Simulation summary

## Tl₂CeSe₃ (space group P2₁/m), (201̄) face
r²SCAN+rVV10 results
surface energy: 0.28 J/m²

## Y6C2N (space group C2/m)
r2SCAN results
formation energy: -0.69 eV per atom

## Pb3SnTe4 (space group Cmmm)
r²SCAN+rVV10 results
bulk modulus: 45 GPa

## Ca4HfN4 (space group P-1)
HSE06+D3 results
calculated band gap: 2.26 eV